* (110) La<sub>3</sub>Ir<sub>3</sub>Ga<sub>2</sub> surface in Cmcm, 7.8 Å film: r2SCAN+D3(BJ) work function 2.65 eV